Q: What does r2SCAN molecular dynamics give for a recoiling Al atom in AlAs (space group F-43m) (bonded to 4 As, 144-atom cell at 0 K, kicked about 3° off [110], 38° from pointing at a bonded neighbour, on a line that passes 0.2 Å from the Al atom 4.0 Å ahead, one trajectory after a recoil of 11.9 eV)?
A: The PKA displacement at t = 407.79 fs is 4.74 Å and the PKA displacement at t = 607.45 fs is 4.91 Å.